Computed values

## the first transition state in the aqueous cleavage of the In-P bond of In(OH)2(H2O)-PH2 (a cluster model of InP) by water, 2 further explicit waters, in pure water, hydrolysis; at this point: H transfer
ωB97M-V/SMD//B3LYP-D4 results
In-P Wiberg bond order (bond to the leaving group): 0.69
intrinsic atomic orbital charge on the central In: 1.45 e
intrinsic atomic orbital charge on the leaving P: -0.05 e

## intermediate in the aqueous oxidation of the In-P bond of In(OH)2(H2O)-PH2 (a cluster model of InP) by Cl2, 3 further explicit waters, etchant at 1 mol/L, multistep oxidation; at this point: with the bond whole and no new group other than water on the metal after the oxidant has split
ωB97M-V/SMD//B3LYP-D4 results
In-P Wiberg bond order (bond to the leaving group): 0.39
intrinsic atomic orbital charge on the central In: 1.47 e
intrinsic atomic orbital charge on the leaving P: 0.42 e

## the intermediate in the aqueous cleavage of the In-P bond of In(OH)2(H2O)-PH2 (a cluster model of InP) by HBr, 3 further explicit waters, etchant at 1 mol/L, its parts already together, a path on which the metal first binds the new group; at this point: with the bond whole and a new group other than water on the metal
ωB97M-V/SMD//B3LYP-D4 results
In-P Wiberg bond order (bond to the leaving group): 0.93
intrinsic atomic orbital charge on the central In: 1.17 e
intrinsic atomic orbital charge on the leaving P: -0.24 e
In-Br Wiberg bond order (new bond): 0.76

## the second intermediate in the aqueous cleavage of the In-P bond of InCl2(H2O)-PH2 (a cluster model of InP) by HCl, 3 further explicit waters, etchant at 1 mol/L, its parts already together, a path on which the metal first binds the new group; at this point: with the bond whole and a new group other than water on the metal
ωB97M-V/SMD//B3LYP-D4 results
In-P Wiberg bond order (bond to the leaving group): 0.45
intrinsic atomic orbital charge on the central In: 1.11 e
intrinsic atomic orbital charge on the leaving P: 0.20 e

## the second intermediate in the aqueous oxidation of the In-P bond of In(OH)2(H2O)-PH2 (a cluster model of InP) by H2O2, 3 further explicit waters, etchant at 1 mol/L, multistep oxidation; at this point: with the bond whole and no new group other than water on the metal after the oxidant has split
ωB97M-V/SMD//B3LYP-D4 results
In-P Wiberg bond order (bond to the leaving group): 0.68
intrinsic atomic orbital charge on the central In: 1.37 e
intrinsic atomic orbital charge on the leaving P: 0.84 e